Computed values

We ran DFT-LDA on HfO2 in space group Pca2₁ (No. 29) (clamped to the polar phase's (011) plane at +1% biaxial strain, in its own lowest orientation) (remark: not checked against measurements) and found that its ΔE vs. polar Pca21 film is 0.0 meV per formula unit.

When an O atom (neighbours Ga at 1.87 Å (which has 4 O), Zn at 1.95 Å (4 O), Zn at 2.06 Å (4 O), Zn at 2.31 Å (4 O); 2.41 Å from the defect) at interstitial H (charge 0; as H on metal; nearest metals Zn at 1.7 Å, In at 2.2 Å, Zn at 2.4 Å, Zn at 2.6 Å and Zn at 3.2 Å) in a-InGaZnO (In:Ga:Zn = 1:1:2) is calculated with HSE06 on r²SCAN geometries (remark: a learned potential made the glass; the structure isn't a minimum in HSE06; this form is never the stable one in HSE06), the isotropic component of the ¹⁷O hyperfine tensor is -45.9 MHz, the smallest-magnitude principal value of the ¹⁷O hyperfine tensor is -23.9 MHz, the intermediate-magnitude ¹⁷O A-tensor principal component is -24.1 MHz and the principal ¹⁷O hyperfine coupling constant of largest magnitude is -89.8 MHz.

We ran r²SCAN-D4/SMD//B3LYP-D4 on the wet-etch step in which liquid water breaks the Si-C bond of SiF3-CH2SiH3 (cluster model for SiC or SiCO) (3 further explicit waters, in pure water, associative path) (remark: this method missed its lab check) and found that its relative Gibbs energy of the pre-reactive complex (25 °C, separated reactants as zero) is 18.0 kJ/mol, its ΔG_TS1 relative to the sum of the isolated reactants (Si–O bond making, T = 25 °C) is 32.4 kJ/mol, its ΔG of the first intermediate (adduct) vs. separated reactants at 25 °C is 17.9 kJ/mol, its TS2 free energy referenced to the free reactants (H-transfer step, T = 25 °C) is 18.6 kJ/mol, its ΔG(IM2) relative to isolated reactants (adduct, T = 25 °C) is 17.2 kJ/mol and its Gibbs energy of the third transition state relative to the separated reactants (Si-C breaks and H transfer, 25 °C) is 131.9 kJ/mol.

We ran HSE06 (partly with r²SCAN force constants) + T-matrix and Boltzmann transport on Li on Be's site in wurtzite BeO (P63mc) (charge -1, no free-carrier scattering, 1e20 defects/cm³) (remark: the same calculation in r2SCAN missed its lab check on dopants that give free carriers; the defect's scattering is probably a little low) and found that its mean phonon relaxation rate due to defect scattering at 3 THz is 0.29 ns⁻¹, its mean phonon relaxation rate due to defect scattering at 4 THz is 0.97 ns⁻¹, its mean phonon relaxation rate due to defect scattering at 6 THz is 6.4 ns⁻¹, its mean phonon relaxation rate due to defect scattering at 8 THz is 35 ns⁻¹, its mean phonon relaxation rate due to defect scattering at 12 THz is 68 ns⁻¹ and its mean phonon relaxation rate due to defect scattering at 16 THz is 55 ns⁻¹.

We ran rev-vdW-DF2 on r²SCAN+rVV10 geometries on a single Ar atom on a pristine freestanding 1H-MoS2 monolayer (remark: r2SCAN+rVV10 missed its lab check on the few such cases measured; partly strain, at r2SCAN+rVV10's lattice constant) and found that its ETS − E_sheet − E_gas for permeation is 12.73 eV and its penetration barrier relative to the physisorption minimum is 12.82 eV.

When the band of the Mo-F stretch of F bonded to Mo and Ru (mixed with the skeletal bend at Ru bonded to F, Mo and 9 Ru; one mode per cell) at the reacting site after the step MoF6 → MoF5* + F* on clean Ru(0001) surface (1.0 nm² cell) is calculated with r²SCAN+rVV10 (remark: not checked against measurements; the product may have lower forms), the infrared band strength per cell for out-of-plane polarisation is 7.0 km/mol.

We ran PBE0-D3(BJ)//ωB97X-D3(BJ) on the gas-phase ion-pair formation e⁻ + MoCl(NCMe) → MoCl⁻ + MeCN⁺ + e⁻ (NCMe: acetonitrile) (remark: not checked against measurements; a ground state's spin is unsure) and found that its thermodynamic threshold (T = 0 K) is 12.13 eV.

We ran ωB97M-V/SMD//B3LYP-D4 on the third transition state in the aqueous cleavage of the Si-Si bond of SiH(OH)2-SiH3 (a cluster model of silicon) by OH⁻ (3 further explicit waters, etchant at 1 mol/L, associative path; at this point: H transfer) and found that its partial charge on the central Si from IAO population analysis is 1.64 e and its net atomic charge of the leaving Si from IAO population analysis is -0.04 e.

When SiH3I* dissociation into SiH3* and I* on the Si-terminated C49-TiSi2(021) surface (a < c < b) is calculated with rev-vdW-DF2 (remark: it probably has a faster way to split; the saddle is mainly another motion than the bond's breaking; further bonds break past the saddle), the stretched Si-I bond length in the TS geometry (bond breaking) is 2.51 Å, the imaginary frequency of the transition state (magnitude, rigid slab) is 5 cm-1, the Q_ads^TS (Bader, net) is -0.26 e and the ZPE correction to the forward barrier is -0.02 eV.

When gaseous Hf(OH)4 (name: tetrahydroxohafnium) is calculated with B2GP-PLYP-D3(BJ)//ωB97X-D3(BJ) (remark: not checked against measurements), the vertical ionization energy is 11.11 eV and the AIE is 10.53 eV.

When gaseous Pt(C2H4)(CO)3 is calculated with PBE0-D3(BJ), the molecular dipole moment is 2.35 D, the energy of the highest occupied molecular orbital is -7.02 eV, the computed frontier orbital energy gap is 6.07 eV, the zero-point vibrational correction is 203.0 kJ/mol, the S⦵(298 K) is 450 J/(mol K) and the ω of the strongest IR band (harmonic) is 2117 cm-1.

We ran DFT (PBEsol) on Cl substituting for Cu at the (101)[010] symmetric tilt grain boundary in θ-CuAl2 (1.08 solute atoms per nm²) (remark: not checked against measurements; a lower structure of the clean boundary exists) and found that its segregation energy from the same sort of site in bulk CuAl2 (negative if bound) at the most stable site is -1.18 eV.

We ran ωB97M-V//r²SCAN+rVV10 with a CCSD(T) cluster correction on the reaction O-SiMe2(NMe2)* + MeOH → O-SiMe2(OMe)* + HNMe2 (co-reactant's ligand exchange; following O-H* + SiMe2(NMe2)2 → O-SiMe2(NMe2)* + HNMe2; the grafted Si is bonded to one O of the surface) on α-cristobalite SiO2(101) terminated by 4.9 non-geminal single silanol groups per nm² (1.63 nm² cell) (remark: not checked against measurements) and found that its binding energy before reaction (negative if bound) is -0.76 eV and its overall reaction energy, from separated reactants to separated products is -0.34 eV.

When AlEt3 adsorbed on fluorinated monoclinic ZrO2(-111), with 18.0 F per nm² (coverage 0.75 per nm², intact) is calculated with r²SCAN+rVV10 (remark: partly dissociated, with a bond stretched by over 18%; the surface is metastable, as it has a lower form; a bond of the surface opens), the adsorbate charge state from Bader charge analysis (net charge, electron gain negative) is 0.41 e and the vacuum level shift ΔE_vac due to adsorption is -0.67 eV.

When Ga2 La1 Ni1 (Cmmm, #65) (r2SCAN structure, axes a < c < b) is calculated with LAK, the Sharvin conductance per unit area through the (111) plane is 0.649 ×10¹⁵ S/m².

When the gas-phase reaction GeMe3(hfac) → GeMe3 + hfac (hfac: hexafluoroacetylacetonato) is calculated with PBE0-D3(BJ), the shortest Ge–O bond distance to the departing ligand in the reactant is 1.869 Å, the longest Ge–O distance to the leaving group in the reactant is 3.015 Å, the total Mayer-Wiberg bond order to the leaving ligand is 0.61, the relaxed stretching force constant of the bond being broken is 214 N/m, the atoms-in-molecules (AIM) charge on the leaving ligand in the reactant is -0.78 e and the vertical electronic dissociation energy (unrelaxed fragments) is 416 kJ/mol.

We ran RPBE ΔSCF on r²SCAN+rVV10 geometries on an F atom (bonded to B, and to Ru of the surface; one of 2 alike) of intact adsorbed BF3 on pristine RuAl(110) (coverage 1.00 per nm²) (remark: not checked against measurements) and found that its F 1s XPS chemical shift referenced to F bonded to B in the free BF3 molecule after addition of the adsorbate-free surface's work function is -4.33 eV.

We ran DD-RSH-CAM on Hf(C) in 4H-SiC (on the 2b site with 4 Si neighbours at a mean 1.88 Å) and found that its no-phonon line energy for hole trapping by the defect in charge state +1 is 2.03 eV, its relaxation energy for hole capture in charge state +1 is 0.30 eV, its avg. phonon energy (h⁺ capture at q = +1) is 78 meV, its lower bound on the Huang–Rhys factor S for hole capture in charge state +1 is 3.8, its classical barrier ΔEb for non-radiative hole capture in the +1 charge state is 2.54 eV and its free-to-bound emission peak (radiative hole capture, initial q = +1) is 1.73 eV.

When the reaction O-H* + HfCl4 → O-HfCl3* + HCl at a full inhibitor layer of ethanol (bound by EtOH + OH* → C2H5O* + H2O; 4.7 per nm²), less one molecule per cell, on amorphous Ta2O5 with 4.7 OH per 100 Å² of surface (1.27 nm² cell, gas at 10 Pa) is calculated with transition-state theory on ωB97M-V//r²SCAN+rVV10 (remark: not checked against measurements; one patch of a glass that a learned potential made; the slab has a lower form; with estimated vibrations), the log10(r_net / s⁻¹) per site at 150 °C, competing reactions neglected is 4.2, the log10(r_net / s⁻¹) per site at 250 °C, competing reactions neglected is 4.1 and the log10(r_net / s⁻¹) per site at 350 °C, competing reactions neglected is 4.1.

When the band of the bend of SiH bonded to B and two Si (mixed with the wag of BH2 bonded to two Si; the lower in wavenumber of 2 such; one mode per cell) at the reacting site after the step BH3(g) + H* → BH2* + H2(g) (at a surface Si atom) on H:Si(001)-2×1 (2.4 nm² cell) is calculated with DFT (PBEsol) (remark: not checked against measurements; the product may have lower forms; rough, from few k-points), the in-plane IR intensity per cell (x + y) is 26 km/mol.

When one Y atom on unsupported monolayer h-BN with one missing N atom (where it lands from below) is calculated with r²SCAN+rVV10 (remark: this method missed its lab check), the z coordinate relative to the sheet's mid-plane is -2.15 Å.

When AlMe2Cl adsorbed on fluorinated bixbyite In2O3(111), with 3.4 bridging F per nm² (coverage 0.56 per nm², intact) is calculated with r²SCAN+rVV10 (remark: not checked against measurements; at best metastable, as a reacted form is lower in r2SCAN+rVV10), the adsorption energy referenced to half a gas-phase [AlMe2Cl]2 molecule is -1.73 eV.

We ran r²SCAN-D4//ωB97X-D3(BJ) on the gas-phase dissociative electron attachment e⁻ + GeMe3(NEtMe) → GeMe3⁻ + NEtMe (remark: not checked against measurements) and found that its thermodynamic threshold (T = 0 K) is 1.76 eV.

We ran RPBE//rev-vdW-DF2 on BH2* → BH* + H* on Mo(111) (remark: not checked against measurements) and found that its reaction energy E_rxn, non-interacting separate adsorbates is 0.09 eV.